Calculations on MgAuCa2 in P4/mmm with DFT-LDA (remark: without LO-TO splitting) yield a highest phonon wavenumber at q = 0 (without LO–TO splitting) of 268 cm-1.
Calculations on Mg2SiSe4 in Fd-3m (at 1.5 GPa) with PBEsol+U yield a lowest zone-centre optic mode frequency (negative when imaginary) of 63.53 cm-1.
With HSE06 hybrid DFT, we obtain for PdAu2Cr in P4/mmm (remark: without LO-TO splitting) a highest phonon wavenumber at q = 0 (without LO–TO splitting) of 201 cm-1.
Calculations on InAgSO5 in C2/c with DFT (PBEsol) yield a cell volume per atom of 13.3 Å3/atom.
Calculations on BiIr2Ti2Sb in P-4m2 with DFT-LDA yield an elastic modulus C13 of 133.6 GPa, an elastic modulus C33 of 245.5 GPa, an elastic modulus C44 of 59.38 GPa, a Poisson's ratio ν_H in the Hill approximation of 0.346, a longitudinal acoustic velocity (polycrystalline average) of 4.626 km/s and a polycrystalline transverse sound velocity of 2.242 km/s.
Calculations on PbMn3 in Cmcm with DFT (PBEsol) yield a longitudinal acoustic velocity (polycrystalline average) of 4.338 km/s, a polycrystalline transverse sound velocity of 2.339 km/s and a θ_D^el of 322.2 K.
With rev-vdW-DF2, we obtain for Zr3Ru4Ge in Im-3m a cell volume per atom of 16.3 Å3/atom.
Calculations on PbGe in C2/m (at 2 GPa) with r2SCAN meta-GGA yield a lowest zone-centre optic mode frequency (negative when imaginary) of 24.09 cm-1.
With HISS, we obtain for Cu2LiKBr4 in I222 (+0.5% uniaxial strain along [010]) a lowest zone-centre optic mode frequency (negative when imaginary) of 30.99 cm-1.
Calculations on GaSc3N4 in Pmmm with PBEsol0 yield a calculated E_g (direct) of 2.156 eV.
Calculations on Na2PtI6 in R-3 (-1.5% uniaxial strain along [11-20]) with PET-OMat-S+D3(BJ) (machine-learned potential) yield an elastic strain energy of 0.517 meV per atom and a uniaxial normal stress (compression negative) of -0.318 GPa.
Calculations on Sc2Y2As3S in Cmmm with HSE06 hybrid DFT yield a formation energy per atom of -1.79 eV/atom.
With DFT (PBEsol), we obtain for MgCa4Te3S2 in Imm2 a calculated bandgap energy of 1.51 eV.
With DD-r²SCANH, we obtain for SiGe in P21 a calculated E_g (direct) of 1.380 eV.
With GFN1-xTB (tight binding), we obtain for Ga6NP4As in P3m1 a lowest zone-centre optic mode frequency (negative when imaginary) of 37.38 cm-1.
With DFT (PBEsol), we obtain for PtHfBa2O6 in Fm-3m a compression modulus of 179 GPa.
With r2SCAN meta-GGA, we obtain for FeCaS2O8 in C2/m a formation energy per atom of -1.92 eV/atom.
With HSE06 hybrid DFT, we obtain for Au3K3P2 in R-3m a calculated bandgap energy of 1.72 eV.
Calculations on half-Heusler NiTiGe with MS0 yield a calculated bandgap energy of 0.65 eV.
With DFT (PBEsol), we obtain for Ga2Al3N4As in R3m a cell volume per atom of 12.8 Å3/atom.
With r2SCAN meta-GGA, we obtain for MgGeF4 in Amm2 a cell volume per atom of 11.9 Å3/atom.
Calculations on BiPbPtO6 in P312 (+1.2% biaxial strain in the (0001) plane) with r2SCAN meta-GGA yield a cell length a of 5.512 angstrom, a cell length c of 4.799 angstrom, a calculated density of 9.299 g/cc, a ⟨d_NN⟩ of 2.057 angstrom, a shortest O–neighbor distance in the first coordination shell of 1.996 angstrom and a longest center-to-vertex distance in the O coordination polyhedron of 2.152 angstrom.
In the lab, Ir3Mo (P63/mmc) shows a = 5.487, c = 4.385 Å (MgCd3 type). With r2SCAN meta-GGA, we obtain for Ir3Mo in P63/mmc a cell length a of 5.503 angstrom, a cell length c of 4.387 angstrom, a calculated density of 19.42 g/cc, a ⟨d_NN⟩ of 2.707 angstrom and a mean bond length at the Ir site for 12-fold coordination of 2.729 angstrom.
With r2SCAN meta-GGA, we obtain for Sc3LaN4 in P4/mmm a formation energy per atom of -1.83 eV/atom.
Calculations on SbRh3 in Pm-3m (+1.2% biaxial strain in the (001) plane) with PET-OMat-S (machine-learned potential) yield a cell volume per atom of 15.7 Å3/atom.
With PBE0, we obtain for NaKRbSb in F-43m a calculated E_g (direct) of 1.904 eV.
Calculations on CdMnSn in P4/nmm with r²SCAN+rVV10 (remark: not the ground state) yield an electronic density of states near the Fermi level (within about 0.4 eV) of 0.513 states/eV per atom and a maximum spin magnetic moment on a single atom of 4.037 Bohr magnetons.
Calculations on SnPb2STe2 in P3m1 with DFT (PBEsol) yield a formation energy per atom of -0.39 eV/atom.
With TASK, we obtain for HgCaI2 in R-3m (remark: doubtful) a reciprocal of the direction-averaged inverse hole effective mass of 0.884 mₑ.
Calculations on Ti2ZrHfP2 in I4mm with WC yield a calculated bandgap energy of 0.00 eV.
With DFT (PBEsol), we obtain for Al6P3As2Sb in Pmm2 (remark: doubtful) a static ε_r of 11.5.
With r2SCAN meta-GGA, we obtain for Ti4W3Ta2 in P-3m1 (remark: doubtful) an electronic density of states near the Fermi level (within about 0.2 eV) of 1.543 states/eV per atom.